crystal	system	functional	remark	result
GaSb (F-43m) with Ge on 6.25% of the Ga sites (1.1×10²¹ cm⁻³)	periodic array of neutral dopants, at the undoped r2SCAN+rVV10 lattice, no spin-orbit coupling	HSE06 on r2SCAN geometries	not checked against measurements	ΔE of the lowest split CBM level (doped minus undoped) -0.324 eV; spectral weight of the lowest sublevel of the split CBM 76 %; doping-induced energy shift of the second level from the bottom of the split CB edge manifold 0.297 eV; spectral weight of the second-lowest level of the split conduction band edge 20 %
monoclinic β-Ga₂O₃ (C2/m) with 8.33% of the Ga atoms replaced by Re (3.2×10²¹ cm⁻³)	periodic supercell, dopant charge state q = 0, site next to 6 O, undoped r2SCAN cell parameters, SOC not included	LAK on r2SCAN geometries	not checked against measurements; dopant states pin the Fermi level, so the carrier count is an estimate	doping-induced shift of the lowest level of the split conduction band edge (minority spin) 0.137 eV; spectral wt. (lowest CB-edge sublevel, minority spin) 85 %; doping-induced energy shift of the second-lowest CBM sublevel, minority spin 0.567 eV; spectral weight of the second-lowest CBM-derived level (minority spin) 11 %